DFT results

ordered PtIn0.5Ga1.5 in No. 26 was studied in r2SCAN, where its interband ε2 (0.5 eV) equals 98, its interband ε2 (0.75 eV) equals 62, its interband ε2 (1 eV) equals 36, its interband ε2 (1.25 eV) equals 25, its interband ε2 (1.5 eV) equals 23 and its interband ε2 (2 eV) equals 17. Within r2SCAN, Mg5Pd in P4/mmm is found to have an interband ε2 (0.5 eV) of 64, an interband ε2 (0.75 eV) of 81, an interband ε2 (1 eV) of 47, an interband ε2 (1.25 eV) of 38, an interband ε2 (1.5 eV) of 35 and an interband ε2 (2 eV) of 11. AgPdSc in No. 63 was studied in r2SCAN, where its interband ε2 (0.5 eV) equals 35, its interband ε2 (0.75 eV) equals 31, its interband ε2 (1 eV) equals 27, its interband ε2 (1.25 eV) equals 22, its interband ε2 (1.5 eV) equals 22 and its interband ε2 (2 eV) equals 14. Within r2SCAN, Au2Pd9Sn in No. 123 is found to have an interband ε2 (0.5 eV) of 151, an interband ε2 (0.75 eV) of 71, an interband ε2 (1 eV) of 45, an interband ε2 (1.25 eV) of 32, an interband ε2 (1.5 eV) of 24 and an interband ε2 (2 eV) of 16. Within r2SCAN, STeW in No. 216 is found to have an interband ε2 (3 eV) of 7.6 and an interband ε2 (5 eV) of 9.4. Within r2SCAN, Ca5Rh12Ga7 in R-3m is found to have an interband ε2 (3 eV) of 6.8 and an interband ε2 (5 eV) of 5.8. Within r2SCAN, Au4Ga2Sc3 in No. 12 is found to have an interband ε2 (0.5 eV) of 73, an interband ε2 (0.75 eV) of 44, an interband ε2 (1 eV) of 26, an interband ε2 (1.25 eV) of 20, an interband ε2 (1.5 eV) of 17 and an interband ε2 (2 eV) of 14. Within r2SCAN, CaF6Ga in No. 225 is found to have an interband ε2 (3 eV) of 0.08 and an interband ε2 (5 eV) of 0.00.